| formula | system | functional | remark | result |
|---|---|---|---|---|
| Si(110) with adsorbed H covering the rest of the surface | band of the Si-H stretch of SiH bonded to three Si (2 modes per cell) at the reacting site before the step Si2H6(g) → SiH3* + SiH3* (at two bonded surface atoms (bare Ge and bare Ge)), A_cell = 1.3 nm² | r²SCAN+rVV10 | - | avg. bond length (stretching bonds) 1.496 Å; Cartesian spring constant between the bonded atoms along the internuclear axis 15.7 eV/Å² |
| α-cristobalite SiO2(101) surface with 4.9 single silanol groups per nm² | band of the Si-O stretch of OH bonded to Si (mixed with the bend of OH bonded to Si; motion of the slab's own bonds; 3 modes per cell) at the reacting site before the step O-H* + Mo(NtBu)2(NMe2)2 → O-Mo(NtBu)2(NMe2)* + HNMe2, A_cell = 1.6 nm² | PBEsol | - | avg. bond length (stretching bonds) 1.642 Å |
| β-Si3N4(0001) functionalized with NH2 at 6.0/nm² and NH at 6.0/nm² | band of the N-H stretch of hydrogen-bonded NH bonded to two Si (mixed with the N-H stretch of weakly hydrogen-bonded NH bonded to two Si; one mode per cell) at the reacting site after the step Mo(CO)6 → Mo(CO)5* + CO, A_cell = 1.5 nm² | PBEsol | the product may have lower forms | avg. bond length (stretching bonds) 1.033 Å |